Simulation summary

Task: estimate the GLLB-SC result for Al5GaP5As [Pmm2] (+6.75% shear deformation between [001] and [010]).
Answer: hole effective mass mh* harmonically averaged over directions 0.365 m0

Task: estimate the r2SCAN result for SrSbS4 [P-1] ((001) in-plane biaxial strain of -1.5%).
Answer: hole effective mass mh* harmonically averaged over directions 1.226 m0, E(ε) − E(0) 1.949 meV/atom and ⟨σ∥⟩ (tension positive) -0.774 GPa

Task: estimate the PBEsol result for BiIrF6 [R-3].
Answer: hole effective mass mh* harmonically averaged over directions 2.690 m0

Task: estimate the mTASK result for orthorhombic perovskite KNbO3 (at 2.5 GPa) (remark: doubtful).
Answer: hole effective mass mh* harmonically averaged over directions 1.609 m0